DFT results

[RPBE//rev-vdW-DF2] CH2CHCH2* dissociation into CH2CH* and CH2* on the Co/Si-terminated CoSi(100) surface (remark: not checked against measurements): reaction energy for separately adsorbed reactants and products = 0.43 eV
[r2SCAN+rVV10//rev-vdW-DF2] Mo(NH2)(CO)* dissociation to Mo(CO)* + NH2* on β-Mo2N(001) (Mo/N termination) (remark: this method puts whole depositions too far uphill): reaction energy for separately adsorbed reactants and products = 0.78 eV
[r2SCAN+rVV10] bare TiN(100) surface, reaction benzotriazole → C6H5N3* (with its ring open), in-plane cell area 1.16 nm² (remark: not checked against measurements): ΔE, separated reactants → adsorbed products = -2.18 eV
[RPBE//rev-vdW-DF2] Mo(110)-mediated fragmentation of Al(CH3)* into Al* and CH3* (remark: this method puts whole depositions too far uphill): reaction energy for separately adsorbed reactants and products = 0.33 eV
[r2SCAN+rVV10//rev-vdW-DF2] reaction O2* → 2 O* on Si-terminated hexagonal MoSi2(10-11) (remark: not checked against measurements): reaction energy for separately adsorbed reactants and products = -4.28 eV
[r2SCAN+rVV10//rev-vdW-DF2] F-transfer step from adsorbed CHC(CF)O to the Cu(111) surface, CHC(CF)O* → CHC(C)O* + F* (remark: not checked against measurements): reaction energy for separately adsorbed reactants and products = -0.20 eV
[r2SCAN+rVV10//rev-vdW-DF2] the reaction TiBr3* → TiBr2* + Br* on Al-terminated γ-TiAl(110) (remark: this method puts whole depositions too far uphill; the energy of spin polarization is rev-vdW-DF2's; the slab's lower magnetic state isn't used): reaction energy for separately adsorbed reactants and products = 0.30 eV
[optB88-vdW//r2SCAN+rVV10] 4H-SiC(0001), with one H on each top Si atom, reaction Si-H* + RuCp2 → Si-Ru(C5H5)* + CpH (RuCp2 = bis(cyclopentadienyl)ruthenium), 0.98 nm² cell (remark: not checked against measurements; on the hexagonally stacked one of this polytype's two terraces): ΔE, separated reactants → separated products = 1.50 eV
[optB88-vdW//rev-vdW-DF2] the reaction CCH2CH2CO* → CCHCH2CO* + H* on Ru(0001) (remark: not checked against measurements): reaction energy for separately adsorbed reactants and products = 0.06 eV
[rev-vdW-DF2//r2SCAN+rVV10] amorphous SiO2 with 4.1 OH/nm², reaction O-H* + MoCl5 → O-MoCl4* + HCl at a full inhibitor layer of trimethoxy(propyl)silane (bound by Si(nPr)(OMe)3 + H* → SiC5H13O2* + CH4O; 2.8 per nm²), in-plane cell area 1.45 nm² (remark: not checked against measurements; one patch of a glass that a learned potential made; the slab has a lower form): ΔE, separated reactants → separated products = 1.78 eV
[r2SCAN+rVV10] amorphous HfO2 with 6.7 OH/nm², reaction O-H* + SiPh(OMe)3 → O-SiPh(OMe)2* + MeOH (SiPh(OMe)3 = trimethoxy(phenyl)silane), in-plane cell area 1.19 nm² (remark: not checked against measurements; one patch of a glass that a learned potential made): ΔE, separated reactants → adsorbed products = -1.34 eV, ΔE, separated reactants → separated products = -0.68 eV, energy required to desorb the gaseous product = 0.66 eV
[optB88-vdW//rev-vdW-DF2] the reaction Ir(cyclo[CCHCHCHCH])(CH2CHCHCH2)* → Ir(CH2CHCHCH2)* + cyclo[CCHCHCHCH]* on Ir(211) (remark: this method puts whole depositions too far uphill): reaction energy for separately adsorbed reactants and products = 0.20 eV